Calculated properties

hydrogen interstitial (H_i) in a-InGaZnO4 quenched at a rate of 3 K/ps, charge -1, with H bonded to Zn at 1.60 Å, Ga at 1.97 Å, Zn at 2.24 Å, and 2.25 Å from the nearest O
functional: r2SCAN
remark: a learned potential made the glass; this method's wavenumbers just missed their lab check
highest harmonic wavenumber of H: 1767 cm^-1
Bader charge on H: -0.47 e